DFT results

wurtzite GaN with Mg on 8.33% of the cation sites and Si on 8.33% of the cation sites, (0001) film at +2% biaxial strain, one quasi-random Ga40Mg4Si4N48 cell, uniform polarization reversal through the layered hexagonal structure by LDA (remark: not checked against measurements) → switching barrier E_b 435.9 meV per formula unit, ΔE(reversed − initial), same dopant site occupancy 2.0 meV per formula unit, ½ΔP on switching, c-axis component 129.4 μC cm⁻²
SiMe4 adsorbed on bare MgO(100), coverage 0.71 per nm², intact by r2SCAN+rVV10 → nearest nonbonded approach of adsorbate H to surface Mg 2.60 Å
substitutional Bi on the W site in amorphous W2C, mean over sites by RPBE on r2SCAN geometries (remark: not checked against measurements; a learned potential made the glass; some hops don't start from their lowest state; some hops differ from the host atom's; only 2 sites gave a value; sites were chosen for an easy hop of the host's atom) → vacancy binding energy, E_b, with a neighbouring W vacancy (positive if attractive) 0.42 eV, excess activation energy of vacancy-mediated hopping over W's own (hop barrier difference less vacancy binding) -1.21 eV
amorphous Al2O3 on amorphous InGaZnO4, added F atom (bonded to 1 Ga at 2.04 Å, 1 Zn at 2.19 Å and 1 In at 2.32 Å; 6.3 Å into the amorphous InGaZnO4 from the interface) at an O vacancy with added F (charge +1; 6.3 Å into the amorphous InGaZnO4 from the interface) in a stack by HSE06 ΔSCF (remark: atoms' shifts narrowly missed their lab check; one small model of the interface) → F 1s BE vs. amorphous InGaZnO4 VBM (calibrated to one measured line) 682.66 eV
CZr (space group Fm-3m), Ag dissolved, rich limits set by the pure elements or spontaneous vacancies, ignoring other compounds by RPBE on r2SCAN geometries (remark: the same calculation in r2SCAN missed its lab check) → activation energy for C-vacancy-mediated diffusion at equilibrium under Zr-rich conditions, referenced to the most stable site 3.00 eV, activation energy for C-vacancy-mediated diffusion at equilibrium under C-rich conditions, referenced to the most stable site 3.88 eV
amorphous indium gallium zinc oxide with an atomic ratio of In:Ga:Zn = 2:1:3, O atom (neighbours Zn at 1.94 Å (which has 5 O), In at 1.98 Å (6 O), In at 2.03 Å (6 O); 2.8 Å from the defect) at interstitial H (charge -1; as H on metal; nearest metals Ga at 1.6 Å, Zn at 1.9 Å, Zn at 3.1 Å, In at 3.2 Å and In at 3.3 Å) by r2SCAN ΔSCF (remark: not checked against measurements; a learned potential made the glass; usually not the lowest form at this charge; includes a lasting rearrangement of the glass; without the cell's charged background, about 0.2 eV higher per unit of positive charge) → O 1s binding energy relative to the average for oxygen in the defect-free film -0.71 eV
amorphous In-Ga oxide (In:Ga = 2:1), O atom (bonded to 1 In and 2 Ga at 1.84 to 2.09 Å), defect-free, quenched sample 4 by r2SCAN with semicore states (remark: such values missed their lab check; a learned potential made the glass) → ¹⁷O quadrupole coupling C_Q (eQV_zz/h) 4.57 MHz
NNb2 (space group P-31m), Ta dissolved, rich limits set by the pure elements or spontaneous vacancies, ignoring other compounds by PBEsol on r2SCAN geometries (remark: the same calculation in r2SCAN missed its lab check) → activation energy for Nb-vacancy-mediated diffusion at equilibrium under Nb-rich conditions, referenced to the most stable site 6.65 eV, activation energy for Nb-vacancy-mediated diffusion at equilibrium under N-rich conditions, referenced to the most stable site 5.04 eV
perovskite SrTiO3 with 4 Sr replaced by Ba in a supercell of 8 formula units, one quasi-random cell, (110) film at 0% biaxial strain, space group Cc, pseudocubic axes a ≤ b by LDA (remark: the same calculation in r2SCAN+rVV10 missed its lab check; for one orientation of the dopants; the cell is polar, so this may be a frozen ferroelectric's response; r2SCAN+rVV10 missed a lab check of how strain shifts anatase's soft mode; omits the quantum motion that keeps real SrTiO3 non-polar) → polar soft-mode frequency ω_SM along a 83 cm-1, soft-mode frequency (E ∥ b) 83 cm-1, soft-mode frequency along the c axis 83 cm-1, soft-mode fraction of the ionic dielectric tensor component ε_ion,aa 0.13, proportion of the ionic dielectric response along b arising from the soft phonon 0.13, c-axis soft-mode contribution normalized to the c-axis ionic dielectric constant 0.54
MgZnO2 (Pmc21) with Ga on 3.12% of the Mg sites (6.6×10²⁰ cm⁻³), ordered alloy, periodic array of neutral dopants, at the undoped r2SCAN lattice, no spin-orbit coupling by r2SCAN (remark: the same calculation in HSE06 missed its lab check) → optical bandgap increase with E_F raised rigidly in the undoped host bands to give the same electron count 0.760 eV, m*_e,opt of the undoped host in the RBA at matched carrier density 0.439 m0, bare plasma energy for the same number of electrons in the rigid bands of the undoped host 1.44 eV
N5Ta4 (space group I4/m), Mg dissolved, rich limits set by the pure elements or spontaneous vacancies, ignoring other compounds by optB86b-vdW on r2SCAN geometries (remark: not checked against measurements; this route is in doubt) → Q_int (equilibrium, Ta-rich, from the most stable site) 4.69 eV, Q_int (equilibrium, N-rich, from the most stable site) 6.43 eV
reaction Hf(CH3)2Cp2* + H* → Hf(CH3)2(Cp)* + CpH* on Si-terminated HfSi(210) (axes b < c < a) by harmonic transition-state theory on rev-vdW-DF2 (remark: this method missed its lab check on barriers; only an estimate, as no saddle converged) → log10 k_fwd (s⁻¹ per site, unit coverages) at 200 °C 3.5, log10 k_fwd (s⁻¹ per site, unit coverages) at 300 °C 5.1, log10 k_fwd (s⁻¹ per site, unit coverages) at 400 °C 6.2, log10 of the backward rate constant in site⁻¹ s⁻¹ at 300 °C and unit coverages 1.7
an extra Ti atom in amorphous Zr41Si11N48, relaxed from the largest voids, mean over sites by PBEsol on r2SCAN geometries (remark: the same calculation in r2SCAN missed its lab check; a learned potential made the glass; the electronic state varies in some hops; an estimate, as the glass settled further at some sites; single hops understate the barrier to diffusion) → saddle-point energy of the lowest-barrier hop relative to bulk Ti 0.22 eV
CH2 on CH3/Ir(211) at a precoverage of 8.2 CH3/nm², 1.09 nm² cell by rev-vdW-DF2 (remark: this method missed its lab check on clean surfaces; the layer rearranges into a higher form than its reference, and a lower one may exist) → formation energy referenced to gas-phase CH4 and H2 1.30 eV, coverage-induced change in adsorption energy from the clean surface (positive if weaker) 1.23 eV
GaN, F_i-Mn_Ga associate, charge +1, spin 1, about Cs symmetry, nucleus: Mn with 1 F at 1.85 Å and 4 N at 1.87 to 1.91 Å, part of the defect and with the most spin by DD-PBE0 on HSE06 geometries (remark: transition-metal guests' couplings missed their lab check; may be spin-contaminated; the orbital term is left out, and may be large) → isotropic ⁵⁵Mn HFC a_iso -84.2 MHz, axial hyperfine constant b(⁵⁵Mn) (A∥ = A_iso + 2b) 7.53 MHz
heterostructure of monolayer SnS2 on polar monolayer CuGaP2Se6, √3×√3 on 1×1 cells, rotated by 30°, the polar layer strained to fit, the polar layer's dipole towards SnS2, which lies on its side with the Cu by rev-vdW-DF2 (remark: not checked against measurements) → VBO (SnS2 − polar layer) -1.103 eV, valence band maximum of SnS2 relative to the vacuum level below the polar layer -6.985 eV, E_CBM(SnS2) − E_CBM(polar layer) -0.277 eV, conduction band edge E_c of SnS2 with respect to the vacuum level beneath the polar layer -5.432 eV
Al3InP4 (space group P-43m), Ir_Al, an ordered alloy by HSE06 (remark: spin-orbit coupling matters here, and is left out; less sure for a partly filled d or f shell; the host's gap may be too narrow) → charge-state transition level (0/+1) referenced to the VBM 0.81 eV, donor ionization energy (0/+1) 1.59 eV, acceptor ionization energy (-1/0) 1.61 eV, charge-state transition level (-1/0) under the CBM 0.80 eV
gas-phase formation of MoH2(O)2 and AlH2Br from MoH(O)2Br and AlH3 via ligand exchange by PBE0-D3(BJ)//ωB97X-D3(BJ) (remark: not checked against measurements) → enthalpy change at 298 K from the separated reactants to the singlet activated complex of step 2 of 2 -130.9 kJ/mol
HfS2:N (space group P-3m1) with N substituting 2.08% of S, [N_S] = 6.2×10²⁰ cm⁻³, bulk layered crystal, periodic array of neutral dopants, at the undoped r2SCAN+rVV10 lattice, no spin-orbit coupling by TASK on r2SCAN+rVV10 geometries (remark: the same calculation in HSE06 missed its lab check) → c-axis optical effective mass of the pure host with the Fermi level rigidly shifted to give the same hole density 0.439 m0, optical mass m*_opt normal to c (undoped host, rigid bands, same hole concentration) 1.97 m0
single O atom on RhAl(110) (Al/Rh termination) with 5.9 preadsorbed Al(CH3) per nm², 1.01 nm² cell by optB88-vdW//rev-vdW-DF2 (remark: the same calculation in rev-vdW-DF2 missed its lab check on clean surfaces; an adsorbed state may be short-lived) → formation energy referenced to gas-phase H2O and H2 0.50 eV, coverage-induced change in adsorption energy from the clean surface (positive if weaker) 1.23 eV
the reaction Si2H6* → SiH3SiH2* + H* on Si-terminated tetragonal MoSi2(112) precovered with 5.6 I per nm², 1.24 nm² cell by harmonic transition-state theory on r2SCAN+rVV10//rev-vdW-DF2 (remark: the same calculation in rev-vdW-DF2 missed its lab check on clean surfaces' barriers; the barrier may be far too high, as the path may not begin at the reactant's lowest pose; the surface itself rearranges; the layer rearranges into a higher form than its reference, and a lower one may exist; the search may have missed a lower arrangement of the layer) → base-10 logarithm of the reaction probability per incident gas molecule at 300 °C, if not blocked by the layer -7.1
4H-SiC(0001) slab whose top Si atoms each carry one OH, ordered monolayer of the aminosilane C10H17NSi (O-H* + R-SiMe2(NMe2) → O-SiMe2R* + HNMe2, R = phenyl), 2.44 molecules per nm², 1 per cell by r2SCAN+rVV10 on rev-vdW-DF2 geometries (remark: not checked against measurements; on the hexagonally stacked one of this polytype's two terraces) → SAM formation energy per molecule vs the unfunctionalized surface and gas-phase precursor (negative if exothermic) -0.08 eV
ZrO2:Y,Gd (P21/c monoclinic), Y on 3.12% and Gd on 3.12% of cation sites, compensating vacancies on 1.56% of O sites, stress-free, one quasi-random Zr30YGdO63 cell by PBEsol (remark: not checked against measurements; 4f levels left out) → calculated VBM–CBM gap (counting any defect levels) 3.61 eV
slab model of the tetragonal Hf0.5Zr0.5O2 (101) surface (P42/nmc, free-standing, 6 cation layers), indexed on a 3.6 × 3.6 × 5.2 Å cell, Hf and Zr in alternate planes, bare, doped with 1 Mg for Hf and 1 O vacancy per 45 Å² cell, dopants in the second cation layer by r2SCAN on r2SCAN+rVV10 geometries (remark: the same calculation in r2SCAN+rVV10 missed its lab check; the doped film is only metastable; includes the doped film's leaving its phase with the dopants in the middle) → E_seg relative to the middle of the film (negative means favorable) -0.071 eV per Mg